First-principles data

* theta-aluminium oxide(1 0 0) surface, film thickness 11.6 Å: r2SCAN EA 2.28 eV; vs expt.: Al2O3 (phase not stated): electron affinity 1.92 eV